- isolated system of one neutral calcium atom and one neutral lanthanum atom, lowest-energy state found, with respect to the isolated atoms: scalar-relativistic LDA (remark: not checked against measurements) interaction energy ΔE_int at 0.25 Å 11330.5 eV, interaction energy ΔE_int at 0.3 Å 7270.8 eV, interaction energy ΔE_int at 0.35 Å 4904.1 eV, interaction energy ΔE_int at 0.4 Å 3451.3 eV, interaction energy ΔE_int at 0.45 Å 2514.5 eV, interaction energy ΔE_int at 0.5 Å 1859.1 eV
- neutral complex [WO2(H2PO4)(OH)(H2O)2] in water, distorted octahedral, singlet, ligand bound by 1 phosphoryl O, protonated at phosphoryl O ×2; ligand, in any protonation state: phosphate: B3LYP-D4/C-PCM with no outer waters r(O–H) for the most positive H 0.974 angstrom, ZPE correction 284.0 kJ mol⁻¹, number of atoms directly bonded to the tungsten atom 6
- unsupported 8-cation-layer (111) slab cleaved from ferroelectric o-HfO2 (Pca21), polar axis along c, 4 H2O adsorbed on each surface and 1 H⁺ transferred from the positive to the negative surface per 45 Å² cell: r²SCAN+rVV10 (remark: not checked against measurements) average cation–OH bond length for 2-fold coordinated OH on the negative polar surface 2.19 angstrom, average Bader charge q_B of OH bridging 2 cations on the negatively polarised face -0.70 e, mean Bader charge of H2O bound to no cations (at the polarization's negative face) -0.02 e, average bond length of H2O coordinated to 1 cation on the negatively polarized surface 2.32 angstrom, average QTAIM charge of H2O with 1 cation neighbor at the surface with negative polarization charge 0.01 e
- wurtzite ZnO doped with 33.3% Mg on the cation sites, (0001) growth plane, +1% biaxial strain, disorder represented by a single quasi-random Zn32Mg16O48 supercell: r²SCAN+rVV10 (remark: this method missed its lab check) basal-plane high-frequency permittivity ε_∞,11, 3 ∥ c 3.67, out-of-plane optical dielectric constant (parallel to c) 3.72